Computed values

hexagonal lanthanum oxide, C dopant on an O site, spin magnetic moments of 1 and 0 μB in charge states +5 and +4, respectively, metastable in charge state +5 by HSE06 (remark: it has rearranged away from the named sites; one charge is never the lowest (negative U); an unsure charge correction; the host also self-traps holes; such barriers missed their lab check, and real ones can be far lower) => classical hole trapping barrier from configuration-coordinate potential energy curves, defect charge +4 before capture 0.14 eV
monoclinic hafnium oxide, O vacancy paired with a Lu dopant on a Hf site, O sublattice position coordinated by 3 Hf atoms, mean separation 2.08 Å, total spin magnetization 0 μB (charge state +1), 1 μB (charge state 0), metastable state of the 0 defect by HSE06 (remark: the host also self-traps holes; such barriers missed their lab check, and real ones can be far lower) => classical hole trapping barrier from configuration-coordinate potential energy curves, defect charge 0 before capture 1.75 eV, Marcus barrier for hole capture in charge state 0 1.34 eV
alpha-quartz silica, P dopant on a Si site paired with a Mg dopant on a Si site, M_tot = 1 μ_B at q = 0, M_tot = 0 μ_B at q = -1 by DD-r2SCAN (remark: from an extrapolated curve; such barriers missed their lab check, and real ones can be far lower) => classical hole trapping barrier from configuration-coordinate potential energy curves, defect charge -1 before capture 1.45 eV
wurtzite aluminum nitride (P63mc), interstitial Al, spin magnetic moments of 1 and 0 μB in charge states 0 and -1, respectively, metastable in charge state -1 by DD-r2SCAN (remark: such barriers missed their lab check, and real ones can be far lower) => ΔEb for electron capture, q = 0 (classical, from potential energy curves along the configuration coordinate) 0.00 eV, Marcus barrier for electron capture in charge state 0 0.00 eV
3C-SiC (F-43m), Al on Si's site, net spin 1 μB at charge 0 and 0 μB at charge -1 by HISS (remark: such barriers missed their lab check, and real ones can be far lower) => ΔEb for electron capture, q = 0 (classical, from potential energy curves along the configuration coordinate) 1.10 eV
rutile titanium dioxide, Cr dopant on a Ti site, M_tot = 1 μ_B at q = +1, M_tot = 2 μ_B at q = 0 by r²SCAN (remark: depends on the cell's size; the host also self-traps holes; from an extrapolated curve; such barriers missed their lab check, and real ones can be far lower) => classical hole trapping barrier from configuration-coordinate potential energy curves, defect charge 0 before capture 0.03 eV, Marcus barrier for hole capture in charge state 0 0.03 eV
wurtzite zinc oxide, Zn vacancy paired with an In dopant on a Zn site, M_tot = 1 μ_B at q = 0, M_tot = 0 μ_B at q = -1 by DD-r2SCAN (remark: the carrier changes its orbital on the way; such barriers missed their lab check, and real ones can be far lower) => ΔEb for electron capture, q = 0 (classical, from potential energy curves along the configuration coordinate) 0.24 eV, Marcus barrier for electron capture in charge state 0 0.39 eV, Marcus barrier for hole capture in charge state -1 0.06 eV
corundum (alumina), interstitial Al, M_tot = 0 μ_B at q = +3, M_tot = 1 μ_B at q = +2 by HSE06 (remark: one charge is never the lowest (negative U); such barriers missed their lab check, and real ones can be far lower) => classical hole trapping barrier from configuration-coordinate potential energy curves, defect charge +2 before capture 2.02 eV